Formula  Space group  Case  Functional  Nearest-neighbour K–Si distance, charge state +1 [angstrom]  off-centre displacement of the K atom at charge +1 [angstrom]  Nearest-neighbour K–Si distance, charge state 0 [angstrom]  off-centre displacement of the K atom at charge 0 [angstrom]  Nearest-neighbour K–Si distance, charge state -1 [angstrom]  off-centre displacement of the K atom at charge -1 [angstrom]
GeSi3  P-4m2  K on Ge's site, an ordered alloy  HSE  2.94  1.19  2.94  1.10  3.03  1.11